At the transition-state theory with Eckart tunneling on PBE0-D3(BJ)//ωB97X-D3(BJ) level, the gas-phase addition MoO$_2$(C5H7O2)2 + N$_2$H$_4$ → MoO(NH$_2$NH)(C5H7O2)2(OH) (acac: acetylacetonate) (remark: not checked against measurements; part of the path wasn't followed, so the barrier may be higher; may be far slower at low pressure) shows a log10 of the high-pressure-limit rate constant (cm³ molecule⁻¹ s⁻¹) at 100 °C of -29.0, a log10 of the high-pressure-limit rate constant (cm³ molecule⁻¹ s⁻¹) at 200 °C of -26.3, a log10 of the high-pressure-limit rate constant (cm³ molecule⁻¹ s⁻¹) at 300 °C of -24.3 and a log10 of the high-pressure-limit rate constant (cm³ molecule⁻¹ s⁻¹) at 400 °C of -22.9.

At the transition-state theory with Eckart tunneling on CCSD(T)//ωB97X-D3(BJ) level, the gas-phase reaction Pt(CH$_3$O)Cl(CO)$_2$ + CH$_3$OH → Pt(CH$_3$O)$_2$(CO)$_2$ + HCl (remark: the same calculation in ωB97M-V missed its lab check on rates; a lower saddle may exist; its basis overbinds saddles with such heavy atoms, so the barrier is probably too low) shows a log10 of the high-pressure-limit rate constant (cm³ molecule⁻¹ s⁻¹) at 100 °C of -22.8, a log10 of the high-pressure-limit rate constant (cm³ molecule⁻¹ s⁻¹) at 200 °C of -21.1, a log10 of the high-pressure-limit rate constant (cm³ molecule⁻¹ s⁻¹) at 300 °C of -19.9 and a log10 of the high-pressure-limit rate constant (cm³ molecule⁻¹ s⁻¹) at 400 °C of -19.1.

According to transition-state theory with Eckart tunneling on PBE0-D3(BJ)//ωB97X-D3(BJ), the gas-phase protolysis NbH3Cp2 + N2H4 → NbH3(NH2NH)Cp + CpH (remark: the same calculation in ωB97M-V missed its lab check on rates) has a log10 of the high-pressure-limit rate constant (cm³ molecule⁻¹ s⁻¹) at 100 °C of -31.5, a log10 of the high-pressure-limit rate constant (cm³ molecule⁻¹ s⁻¹) at 200 °C of -27.9, a log10 of the high-pressure-limit rate constant (cm³ molecule⁻¹ s⁻¹) at 300 °C of -25.5 and a log10 of the high-pressure-limit rate constant (cm³ molecule⁻¹ s⁻¹) at 400 °C of -23.8.

According to transition-state theory with Eckart tunneling on ωB97M-V//ωB97X-D3(BJ), the gas-phase protolysis Ru(C2H5)Cp(CO)2 + CH3OH → Ru(CH3O)Cp(CO)2 + C2H6 (remark: this method missed its lab check on rates; part of the path wasn't followed, so the barrier may be higher) has a log10 of the high-pressure-limit rate constant (cm³ molecule⁻¹ s⁻¹) at 100 °C of -36.3, a log10 of the high-pressure-limit rate constant (cm³ molecule⁻¹ s⁻¹) at 200 °C of -31.9, a log10 of the high-pressure-limit rate constant (cm³ molecule⁻¹ s⁻¹) at 300 °C of -29.0 and a log10 of the high-pressure-limit rate constant (cm³ molecule⁻¹ s⁻¹) at 400 °C of -26.9.

At the transition-state theory with Eckart tunneling on ωB97M-V//ωB97X-D3(BJ) level, the gas-phase silylation MnCp2 + SiH4 → Mn(SiH3)Cp + CpH (remark: not checked against measurements; a ground state's spin is unsure) shows a log10 of the high-pressure-limit rate constant (cm³ molecule⁻¹ s⁻¹) at 100 °C of -32.7, a log10 of the high-pressure-limit rate constant (cm³ molecule⁻¹ s⁻¹) at 200 °C of -28.5, a log10 of the high-pressure-limit rate constant (cm³ molecule⁻¹ s⁻¹) at 300 °C of -25.6 and a log10 of the high-pressure-limit rate constant (cm³ molecule⁻¹ s⁻¹) at 400 °C of -23.6.

At the transition-state theory with Eckart tunneling on PBE0-D3(BJ)//ωB97X-D3(BJ) level, the gas-phase reaction Si(CH$_3$)$_2$(OCH$_3$)$_2$ + CH$_3$OH → Si(CH$_3$)(OCH$_3$)$_3$ + CH$_4$ (remark: the same calculation in ωB97M-V missed its lab check on rates) shows a log10 of the high-pressure-limit rate constant (cm³ molecule⁻¹ s⁻¹) at 100 °C of -37.6, a log10 of the high-pressure-limit rate constant (cm³ molecule⁻¹ s⁻¹) at 200 °C of -32.9, a log10 of the high-pressure-limit rate constant (cm³ molecule⁻¹ s⁻¹) at 300 °C of -29.8 and a log10 of the high-pressure-limit rate constant (cm³ molecule⁻¹ s⁻¹) at 400 °C of -27.6.

At the transition-state theory with Eckart tunneling on PBE0-D3(BJ)//ωB97X-D3(BJ) level, gas-phase oxidative addition of HCl at Rh(hfac)(CO) to form RhH(hfac)Cl(CO) (hfac: hexafluoroacetylacetonate) (remark: the same calculation in ωB97M-V missed its lab check on rates; in ωB97M-V at 300 °C it's limited by collisions, so only an upper bound; overstated, as the saddle lies below the reactants; may be far slower at low pressure) shows a log10 of the high-pressure-limit rate constant (cm³ molecule⁻¹ s⁻¹) at 100 °C of -9.4, a log10 of the high-pressure-limit rate constant (cm³ molecule⁻¹ s⁻¹) at 200 °C of -9.4, a log10 of the high-pressure-limit rate constant (cm³ molecule⁻¹ s⁻¹) at 300 °C of -9.3 and a log10 of the high-pressure-limit rate constant (cm³ molecule⁻¹ s⁻¹) at 400 °C of -9.3.

According to transition-state theory with Eckart tunneling on CCSD(T)//ωB97X-D3(BJ), the gas-phase reaction WOCl$_3$F + HF → WOCl$_2$F$_2$ + HCl (remark: the same calculation in ωB97M-V missed its lab check on rates; its basis overbinds saddles with such heavy atoms, so the barrier is probably too low) has a log10 of the high-pressure-limit rate constant (cm³ molecule⁻¹ s⁻¹) at 100 °C of -17.1, a log10 of the high-pressure-limit rate constant (cm³ molecule⁻¹ s⁻¹) at 200 °C of -16.3, a log10 of the high-pressure-limit rate constant (cm³ molecule⁻¹ s⁻¹) at 300 °C of -15.8 and a log10 of the high-pressure-limit rate constant (cm³ molecule⁻¹ s⁻¹) at 400 °C of -15.4.

At the transition-state theory with Eckart tunneling on r2SCAN-D4//ωB97X-D3(BJ) level, the gas-phase reaction B(CH$_3$)$_2$(NH$_2$) + NH$_3$ → B(CH$_3$)(NH$_2$)$_2$ + CH$_4$ (remark: the same calculation in ωB97M-V missed its lab check on rates) shows a log10 of the high-pressure-limit rate constant (cm³ molecule⁻¹ s⁻¹) at 100 °C of -34.6, a log10 of the high-pressure-limit rate constant (cm³ molecule⁻¹ s⁻¹) at 200 °C of -30.3, a log10 of the high-pressure-limit rate constant (cm³ molecule⁻¹ s⁻¹) at 300 °C of -27.3 and a log10 of the high-pressure-limit rate constant (cm³ molecule⁻¹ s⁻¹) at 400 °C of -25.1.

According to transition-state theory with Eckart tunneling on PBE0-D3(BJ)//ωB97X-D3(BJ), the gas-phase protolysis BCl(NH2)2 + NH3 → B(NH2)3 + HCl (remark: the same calculation in ωB97M-V missed its lab check on rates) has a log10 of the high-pressure-limit rate constant (cm³ molecule⁻¹ s⁻¹) at 100 °C of -18.9, a log10 of the high-pressure-limit rate constant (cm³ molecule⁻¹ s⁻¹) at 200 °C of -17.7, a log10 of the high-pressure-limit rate constant (cm³ molecule⁻¹ s⁻¹) at 300 °C of -16.9 and a log10 of the high-pressure-limit rate constant (cm³ molecule⁻¹ s⁻¹) at 400 °C of -16.4.

According to transition-state theory with Eckart tunneling on r2SCAN-D4//ωB97X-D3(BJ), the gas-phase ligand-exchange reaction SnH$_2$(CH$_3$)$_2$ + BH$_3$ → SnH$_3$(CH$_3$) + BH$_2$CH$_3$ (remark: not checked against measurements) has a log10 of the high-pressure-limit rate constant (cm³ molecule⁻¹ s⁻¹) at 100 °C of -16.2, a log10 of the high-pressure-limit rate constant (cm³ molecule⁻¹ s⁻¹) at 200 °C of -15.6, a log10 of the high-pressure-limit rate constant (cm³ molecule⁻¹ s⁻¹) at 300 °C of -15.1 and a log10 of the high-pressure-limit rate constant (cm³ molecule⁻¹ s⁻¹) at 400 °C of -14.8.

At the transition-state theory with Eckart tunneling on PW6B95-D3(BJ)//ωB97X-D3(BJ) level, the gas-phase reaction MoO$_2$BrI + HI → MoO$_2$I$_2$ + HBr (remark: the same calculation in ωB97M-V missed its lab check on rates) shows a log10 of the high-pressure-limit rate constant (cm³ molecule⁻¹ s⁻¹) at 100 °C of -21.2, a log10 of the high-pressure-limit rate constant (cm³ molecule⁻¹ s⁻¹) at 200 °C of -19.6, a log10 of the high-pressure-limit rate constant (cm³ molecule⁻¹ s⁻¹) at 300 °C of -18.5 and a log10 of the high-pressure-limit rate constant (cm³ molecule⁻¹ s⁻¹) at 400 °C of -17.7.